DFT results

According to CCSD(T)//ωB97X-D3(BJ), the CHF2OCH2 + H⁻ channel of DEA to gaseous CHF2OCH3 (parent molecule: difluoromethyl methyl ether) (remark: not checked against measurements) has a thermochemical threshold at 0 K of 3.53 eV. At the ωB97M-V//ωB97X-D3(BJ) level, the gas-phase dissociative electron attachment e⁻ + CF2Br2 → CFBr2⁻ + F (remark: not checked against measurements) shows a thermochemical threshold at 0 K of 2.56 eV. According to ωB97M-V//ωB97X-D3(BJ), the gas-phase dissociative ionization e⁻ + BF2(NH3) → BF(NH3) + F⁺ + 2 e⁻ (remark: not checked against measurements; a ligand is only loosely held, with no true bond) has a thermochemical threshold at 0 K of 22.85 eV. According to PBE0-D3(BJ)//ωB97X-D3(BJ), the gas-phase dissociative ionization e⁻ + AlH2(NCO) → AlH(NCO) + H⁺ + 2 e⁻ (remark: not checked against measurements) has a thermochemical threshold at 0 K of 17.02 eV.